r2SCAN on r2SCAN+rVV10 geometries gives the reaction As-Se + NH3 → As-NH2 + H-Se of one molecule with one As-Se bond in As2Se3 in the amorphous state (one bond chosen as representative, 2.41 Å long, coordination 3 Se at the attacked As and 2 As at the leaving Se, angle at that Se 94°) (remark: the same calculation in r2SCAN+rVV10 missed its lab check on reaction energies; a learned potential made the glass) a product-state energy with the free molecule plus empty glass as the zero of energy (negative = more stable) of 1.47 eV. r2SCAN+rVV10 gives the etch step (*Si)SiF3 + Cl(g) → *Si• + SiClF3(g) (Cl• breaking the last Si-Si back bond; once the site has reacted with 2 F2) on Si(111), with one F on each top Si atom (1.15 nm² cell) (remark: not checked against measurements; an adsorbed atom starts beneath the surface; its electronic state is in doubt; without the halogen atom's spin-orbit coupling) a reaction energy from the separated reactants to the adsorbed products, before desorption of -3.19 eV. rev-vdW-DF2//r2SCAN+rVV10 predicts that the etch step (*F)(*NH)AlF2 → the surface without it + AlF3(g) (AlF3 leaving; once the site has reacted with 3 HF) on bare AlN(10-10) (0.93 nm² cell) (remark: not checked against measurements; the initial surface has a lower form) has an energy change on reaction to the separated products of 2.56 eV. r2SCAN+rVV10//rev-vdW-DF2 gives the reaction Al(acac)Cl* → Al(acac)* + Cl* on Al/Cu-terminated η2-CuAl(001) (axes b < c < a) (acac: acetylacetonate) (remark: this method puts whole depositions too far uphill) a reaction energy with each species adsorbed separately of 0.77 eV. optB88-vdW//rev-vdW-DF2 gives the reaction cyclo[CH(SiI2)CHCHCHCH]* → cyclo[CH(SiI)CHCHCHCH]* + I* on Si/Ti-terminated C54-TiSi2(131) (axes a < b < c) (remark: not checked against measurements) a reaction energy with each species adsorbed separately of -0.63 eV. rev-vdW-DF2//r2SCAN+rVV10 gives the etch step (*Ge)(*GeH)2GeCl + Cl2(g) → (*Ge)(*GeH)GeCl2 + *GeHCl (Cl2 breaking the Ge-Ge chain bond) on (110) surface of germanium with every outermost atom terminated by a single hydrogen atom (1.36 nm² surface cell) (remark: not checked against measurements; a ligand bridges two atoms, which the equation doesn't show; other bonds change too) a relative energy of the product (separated reactants = 0) of -1.07 eV. rev-vdW-DF2 gives the reaction CH3OH* → CH3O* + H* on Ir(111) precovered with 2.9 PF3 per nm² (1.03 nm² cell) (remark: not checked against measurements) a reaction energy with each species adsorbed separately of 0.22 eV. r2SCAN+rVV10//rev-vdW-DF2 predicts that the CH3CH2CH3* → CH3CH2CH2* + H* step on ZrSi2(021) with Si termination and axes c < a < b (remark: not checked against measurements) has a reaction energy with each species adsorbed separately of -0.93 eV. rev-vdW-DF2 on r2SCAN+rVV10 geometries gives the reaction Zn-O + H2 → Zn-H + H-O of one molecule with one Zn-O bond in Zn2SiO4 in the amorphous state (single 3.36 Å bond chosen for low ETS, 3 O around the attacked Zn, 1 Si and 2 Zn around the leaving O, whose other bonds make 65°, 113° and 139° with this one) (remark: the same calculation in r2SCAN+rVV10 missed its lab check on reaction energies; a learned potential made the glass; other bonds change too; the search is unsure in glasses with a metal; reducing the cations instead may be far more favourable; the attacked bond doesn't fully break; counted from a lower form of the glass) a product-state energy with the free molecule plus empty glass as the zero of energy (negative = more stable) of -0.59 eV. r2SCAN+rVV10 gives the reaction Si-O + NH3 → Si-NH2 + H-O of one molecule with one Si-O bond in CaMgSi2O6 in the amorphous state (attack at Si with 4 O nearest neighbors, breaking a typical 1.68 Å bond to O, which has 2 Si and 1 Mg neighbors and bond angles of 96° and 126° with that bond) (remark: this method missed its lab check on reaction energies; a learned potential made the glass; other bonds change too; the search is unsure in glasses with a metal; includes a lasting rearrangement of the glass) a product-state energy with the free molecule plus empty glass as the zero of energy (negative = more stable) of 1.13 eV. r2SCAN+rVV10 predicts that the reaction In-O + CH3OH → In-OCH3 + H-O of one molecule with one In-O bond in In2O3 in the amorphous state (reacting bond 2.12 Å, picked for a low product, attacked In CN(O) = 6, leaving O CN(In) = 4, angles to the bond 94°/94°/115°) (remark: this method missed its lab check on reaction energies; a learned potential made the glass; other bonds change too; the search is unsure in glasses with a metal; the molecule splits at another bond first; the attacked bond doesn't fully break) has a product-state energy with the free molecule plus empty glass as the zero of energy (negative = more stable) of 0.38 eV. RPBE//rev-vdW-DF2 gives the dissociation of adsorbed N2H4 into adsorbed NH2NH and H on PF3-precovered Ru(0001) (2.9 PF3 per nm²) (surface cell area 1.02 nm²) (remark: not checked against measurements) a reaction energy with each species adsorbed separately of -0.46 eV. rev-vdW-DF2 predicts that the elementary step CH3CHCHC* → CH3CCHC* + H* on the Al/Cu-terminated θ-CuAl2(101) surface (remark: not checked against measurements) has a reaction energy with each species adsorbed separately of 0.02 eV. r2SCAN+rVV10//rev-vdW-DF2 gives CHCHCCH(ads) → C2H2(ads) + CHC(ads) on NiAl(100) with Al termination (remark: not checked against measurements) a reaction energy with each species adsorbed separately of 0.16 eV. rev-vdW-DF2//r2SCAN+rVV10 gives the etch step SF4(g) → 2 F (each on 1 In) + SF2 (on 1 As) (SF4 breaking its S-F bond) on clean (110) surface of InAs (1.57 nm² surface cell) (remark: not checked against measurements) an energy of reaction, separated reactants to product of -1.44 eV. r2SCAN on r2SCAN+rVV10 geometries gives the reaction Si-C + H2S → Si-SH + H-C of one molecule with one Si-C bond in a-SiC:H (42 at.% H, Si40C44H60) (at one typical 1.88 Å bond of the attacked SiC4 unit, leaving-group C attached to 2 H and 2 Si, its other bonds at 107°, 108° and 111° to this one) (remark: the same calculation in r2SCAN+rVV10 missed its lab check on reaction energies; the glass is a bond-switching model) a product-state energy with the free molecule plus empty glass as the zero of energy (negative = more stable) of 2.01 eV. RPBE//rev-vdW-DF2 gives the reaction MoH(NH3)Cp2* → Mo(NH3)Cp2* + H* on Mo/N-terminated β-Mo2N(001) (remark: this method puts whole depositions too far uphill; an adsorbate's ring lies on the surface, and has nearly left its metal) a reaction energy with each species adsorbed separately of 0.02 eV. optB88-vdW//rev-vdW-DF2 predicts that the reaction Ti(CH3CH(CH3)O)2* → Ti(CH3CH(CH3)O)(CH3C(CH3)O)* + H* on Si/Ti-terminated Ti5Si3(0001) (remark: this method puts whole depositions too far uphill; the program warned about an electronic state) has a reaction energy with each species adsorbed separately of -1.04 eV. r2SCAN+rVV10 gives the reaction O-BEt2* + O3 → O-BEt(OOOEt)* (oxidant's insertion; following O-H* + BEt3 → O-BEt2* + C2H6; the grafted B is bonded to one O of the surface) on hydroxylated α-cristobalite SiO2(101) with 4.9 single silanols per nm² (1.63 nm² surface cell) (remark: not checked against measurements) a product energy referenced to the separated reactants of -3.66 eV. HSE06-D3(BJ)//r2SCAN+rVV10 with a ωB97M-V cluster correction predicts that the etch step H(g) → H (on the site's neighbour Si), with the surface's Si-Si parted (the first reaction of H• near the Si-Si back bond of (*Ge)(*GeF)(*Si)SiF) on Si0.5Ge0.5(100)-2×1 with one F saturating the dangling bond of each dimer atom (near the site: one Si that starts bonded to Si at 2.35, Si at 2.36, Si at 2.37 and Ge at 2.40 Å, 1.22 nm² cell) (remark: not checked against measurements; one random arrangement of the alloy) has a relative energy of the product (separated reactants = 0) of -0.97 eV. r2SCAN+rVV10//rev-vdW-DF2 predicts that the reaction SiH3CH3* → CH3* + SiH3* on Co/Si-terminated CoSi(100) precovered with 6.8 CH3 per nm² (surface cell area 1.17 nm²) (remark: not checked against measurements; the layer rearranges into a higher form than its reference, and a lower one may exist; the slab's lower magnetic state isn't used) has a reaction energy with each species adsorbed separately of 0.60 eV. rev-vdW-DF2//r2SCAN+rVV10 predicts that the ligand transfer F* + PCl3 → Cl* + PFCl2, which hands Cl to a top Li atom (originally bonded to 5 F) on LiF (100) (1.18 nm² surface cell) (remark: not checked against measurements; the product has a lower form) has a ΔE (separated reactants → separated products) of 1.58 eV. optB88-vdW//rev-vdW-DF2 gives the reaction MoI4* + Si* -> MoI3* + SiI* on silicon-terminated Mo3Si(110) precovered with 17.7 Si/nm² (surface cell area 1.35 nm²) (remark: this method puts whole depositions too far uphill; the surface itself rearranges; the search may have missed a lower arrangement of the layer) a reaction energy with each species adsorbed separately of -1.23 eV. RPBE//rev-vdW-DF2 predicts that reaction of adsorbed Co(acac)3 with adsorbed O to Co(acac)2* + CH3C(O)2CHC(CH3)O* on Co(0001) (acac: acetylacetonate) (remark: this method puts whole depositions too far uphill) has a reaction energy with each species adsorbed separately of 0.70 eV.